Simulation summary

* antiperovskite Ni3CdN, under biaxial strain of +3% in the (001) plane, other dimensions fixed: PBE density of states within about 0.2 eV of the Fermi energy 0.698 states/eV per atom, E(ε) − E(0) 25.17 meV per atom, average in-plane normal stress (+ tensile, − compressive) 10.37 GPa
* rock-salt tantalum(IV) carbide (space group Fm-3m), at 6 gigapascals: PET-OMAD-S (machine-learned potential) (remark: without LO-TO splitting) top zone-centre optical mode 583 cm^-1